crystal  space group  case  experiment  theory  remark  result
tetragonal As2 Cd1  I4_122  -4.5% biaxial strain parallel to (110)  -  DFT-PBEsol  -  total energy per atom referenced to zero strain 37.53 meV/atom; ⟨σ∥⟩ (tension positive) -5.663 GPa
orthorhombic Na1 Se1  Cmce  -  -  DFT (r2SCAN)  doubtful: it relaxed to a cell whose proportions differ from the given one's by over 8%; without LO-TO splitting  highest-frequency Γ mode without LO–TO splitting 248 cm-1
orthorhombic Ca1 Cl1 Cs1 I3 Rb1  Imm2  -  -  MS2  -  electron effective mass 0.38 m_e
orthorhombic Au4 Ga1 In2 La2 Zn1  C222  -  -  AM05  -  mean density of states in a window of roughly ±0.2 eV centred on EF 0.537 states/eV per atom
tetragonal Ag1 Ba1 In2 Zn1  I4mm  with the lattice vectors of BaMg2AgZn  -  DFT-PBEsol  -  softest optical mode frequency at q = 0 (negative if unstable) 74.66 cm-1
orthorhombic ordered In0.5Ga0.5As  Pmc2_1  -  In0.5Ga0.5As (alloy): band gap = 0.8 eV (polycrystal, 100 K, direct, n = 5e16 to 2.5e18 cm-3, photoconductivity)  DFT (r2SCAN)  -  calculated energy band gap 0.36 eV
rhombohedral Cd4 S6 Se1 Zn3  R3m  pressure: 4 GPa  -  DFT (r2SCAN)  without LO-TO splitting  highest-frequency Γ mode without LO–TO splitting 359 cm-1
rhombohedral As2 Cd1 Cs1 K2 Rb1  R3m  -  -  hybrid DFT (HSE06)  -  calculated minimum direct band gap 1.248 eV; mh* (harmonic average over directions) 1.428 m_e
monoclinic ordered CdSiP1.5Sb0.5  C2  -  -  hybrid DFT (HSE06)  -  calculated minimum direct band gap 1.487 eV; mh* (harmonic average over directions) 0.224 m_e
rhombohedral KNbO3  R3m  -1% biaxial strain parallel to (0001)  -  DFT-PBEsol  -  calculated minimum direct band gap 2.936 eV
tetragonal Pd1 V1  P4/mmm  -  -  PET-OMAD-S (machine-learned potential)  -  heat of formation -0.22 eV per atom
orthorhombic ordered SnS0.5Te0.5  Pmn2_1  -  -  r²SCAN+rVV10  -  heat of formation -0.39 eV per atom
tetragonal Ga1 Na2 S4 Y1  I-4  -  -  DFT-PBEsol  doubtful: it relaxed to a cell whose proportions differ from the given one's by over 8%  static dielectric constant ε0 8.2
orthorhombic Ir1 O4 V1  Cmmm  -  -  CHGNet 0.3.0 (machine-learned potential)  -  softest optical mode frequency at q = 0 (negative if unstable) 56.38 cm-1
Ag2PtF6  R-3  +1.5% shear strain between [1-100] and [0001]  -  DFT (r2SCAN)  without LO-TO splitting  highest-frequency Γ mode without LO–TO splitting 573 cm-1
tetragonal Ca1 Sb1 Sn2  P4/mmm  -1.5% biaxial strain parallel to (001)  -  DFT (LDA)  -  mean density of states in a window of roughly ±0.2 eV centred on EF 0.473 states/eV per atom; ⟨σ∥⟩ (tension positive) -1.435 GPa
tetragonal Co1 Rb1 Se2  I-4m2  -  -  OFR2  -  mean density of states in a window of roughly ±0.2 eV centred on EF 0.887 states/eV per atom
rhombohedral ordered Mg0.2Zn0.8Se0.4Te0.6  R3m  +2% [1-100] uniaxial strain  -  HSE12  without LO-TO splitting  highest-frequency Γ mode without LO–TO splitting 302 cm-1
Si7C  P-4m2  at 10 GPa  -  DFT-PBEsol  -  volume per atom 15.9 Å³ per atom
orthorhombic Cr1 Nb4 V1  Amm2  -  -  PET-OMat-S (machine-learned potential)  -  bulk elastic modulus 176 GPa
cubic ordered Mg0.5Cd0.5Cu  Fm-3m  -  -  DFT (r2SCAN)  -  mean density of states in a window of roughly ±0.2 eV centred on EF 0.264 states/eV per atom; avg. Fermi velocity vF 12.77 10⁵ m/s; free-carrier plasma energy averaged over all directions 8.757 eV; ρ0λ averaged over transport directions 8.462 10⁻¹⁶ Ω m²
orthorhombic Cu1 Pt1 Sc1  Cmcm  -  -  DFT (LDA)  doubtful: it includes the strain energy of another functional's geometry  heat of formation -0.79 eV per atom
Ti2RuSi2  P4/mbm  -  -  DFT (r2SCAN)  -  mean density of states in a window of roughly ±0.2 eV centred on EF 0.552 states/eV per atom
trigonal C1 N2 Ta5 Zr1  P3m1  -  -  DFT-PBEsol  -  calculated energy band gap 0.00 eV